{"compound": "Ga dangling bond (backed by three N) with added Cl near the interface of SiO2 on the polar faces of GaN", "system": "0.7 Å into the GaN from interface 1, the Ga face, (0001), of GaN against SiO2", "method": "r2SCAN meta-GGA", "remark": "one site in one model; one charge is only metastable; a lower structure may be missing; the passivant also bonds to other atoms; the passivant doesn't stay bonded at the defect; the defect moves or rebonds away from this site; the same calculation in HSE06 missed its lab check", "(+2/+1) charge transition level above the VBM of GaN [eV]": -0.49, "(+2/0) charge transition level above the VBM of GaN [eV]": -0.40}
{"compound": "oxygen vacancy near the interface of (0001)-oriented GaN with Al2O3", "system": "3.2 Å into the amorphous Al2O3 from interface 2, the N face, (000-1), of GaN against Al2O3, at a site bonded to 3 Al", "method": "HISS", "remark": "one site in one model; the glass itself may hold the carrier; the same calculation in HSE06 missed its lab check", "(+1/0) charge transition level above the VBM of GaN [eV]": 3.70}
{"compound": "N vacancy near the interface of Si3N4 deposited on the polar faces of GaN", "system": "3.4 Å into the amorphous Si3N4 from interface 1, the Ga face, (0001), of GaN against Si3N4, at a site bonded to 3 Si", "method": "HISS", "remark": "one site in one model; the same calculation in HSE06 missed its lab check", "(+1/0) charge transition level above the VBM of GaN [eV]": 3.22, "(0/-1) charge transition level above the VBM of GaN [eV]": 3.67}
{"compound": "an N vacancy near the interface of pseudomorphic Al0.25Ga0.75N on GaN(0001)", "system": "1.6 Å into the GaN from interface 1, the Ga face, (0001), of GaN against Al0.25Ga0.75N", "method": "HSE06 hybrid DFT", "remark": "one site in one model; this method missed its lab check", "(+3/+1) charge transition level above the VBM of GaN [eV]": 0.45, "(+1/0) charge transition level above the VBM of GaN [eV]": 3.08, "(0/-1) charge transition level above the VBM of GaN [eV]": 3.15}